Q: What does HSE12 give for Pt2Rh (P-3m1)?
A: The mean atomic volume is 14.6 Å^3/atom.

Q: What does PET-MAD-S 1.6 (machine-learned potential) give for RaAlInTe4 (I222) (-2.4% [100] uniaxial strain)?
A: The mean atomic volume is 38.8 Å^3/atom.

Q: What does optPBE-vdW give for TeSe2 (R-3m)?
A: The mean atomic volume is 29.6 Å^3/atom.

Q: What does TM give for TiCrRu5Ir (Amm2)?
A: The mean atomic volume is 13.6 Å^3/atom.